| Compound | Symmetry | Theory | Remark | Result |
|---|---|---|---|---|
| Rb3Pr2PmO6 | C2/m, no. 12 | r2SCAN meta-GGA | - | volume 19.1 Å³ per atom |
| InUI6 | R-3, no. 148 | r2SCAN+U | - | electron mass (in the ab plane) 1.2 m_e; electron mass (along c) 1.1 m_e |
| C26H22CuN4O10 | P-1, no. 2 | HSE06 hybrid DFT | - | sizes of the largest moments within atomic spheres (Cu) 0.75 μB |
| Mn2TiGa | Fm-3m, no. 225 | r2SCAN meta-GGA | - | interband ε2 (0.5 eV) 19; interband ε2 (0.75 eV) 26; interband ε2 (1 eV) 31; interband ε2 (1.25 eV) 19; interband ε2 (1.5 eV) 23; interband ε2 (2 eV) 16 |
| LaInAl | Immm, no. 71 | r2SCAN meta-GGA | - | permittivity at 633 nm (ε1) 2.6; permittivity at 633 nm (ε2) 16 |
| Na3Ca2NbO6 | Fddd | r2SCAN meta-GGA | - | mean Bader basin volume (Na) 8.2 Å³; mean Bader basin volume (Ca) 11.4 Å³; mean Bader basin volume (Nb) 9.1 Å³; mean Bader basin volume (O) 15.9 Å³ |
| Y3ZnAl | Cmcm, no. 63 | r2SCAN meta-GGA | - | resistivity times mean free path along worst axis 47.9 ×10⁻¹⁶ Ω m² |
| CaRh2O6 | P-31m | r2SCAN meta-GGA | - | field gradient Vzz (Ca) -1.19 ×10²¹ V/m²; field gradient's asymmetry (Ca) 0.32; quadrupole coupling size (Ca) 1.18 MHz; highest NQR line (Ca) 0.250 MHz; field gradient Vzz (Rh) 1.29 ×10²¹ V/m²; field gradient's asymmetry (Rh) 0.55 |
| Ni5GaP2 | Immm | r2SCAN meta-GGA | - | permittivity at 633 nm (ε1) -6.8; permittivity at 633 nm (ε2) 13 |
| Ru5PdAl6 | Immm | r2SCAN meta-GGA | metallic, and in good metals electrons carry most of the heat | electronic thermal conductivity by Wiedemann Franz at 300 K 59 W/(m K); bulk over shear modulus 1.83; longitudinal sound speed 6.77 km/s; transverse sound speed 3.81 km/s; mean sound speed 4.24 km/s; Debye temperature 532 K; minimum lattice thermal conductivity 1.4 W/(m K) |
| Ba2Pd2Zn15 | R-3m, no. 166 | r2SCAN meta-GGA | - | interband ε2 (0.5 eV) 145; interband ε2 (0.75 eV) 81; interband ε2 (1 eV) 55; interband ε2 (1.25 eV) 37; interband ε2 (1.5 eV) 26; interband ε2 (2 eV) 21 |
| SrLaCuSe3 | P21/m | r2SCAN+rVV10 | - | formation energy -1.80 eV per atom |